r2SCAN+rVV10 with HSE06 band edges predicts that 3C-Ag(111)/rhombohedral Sr3P2O8(0001) (remark: this method failed a lab check: a barrier's change between two metals on one substrate) has an E_c − E_F at the interface of 5.06 eV and an E_F − E_v at the interface of 2.47 eV. r2SCAN+rVV10 predicts that Fm-3m HfN(100) on Pnma YScO3(001) (remark: this method failed a lab check: work of separation) has a separation work of 2.32 J/m^2.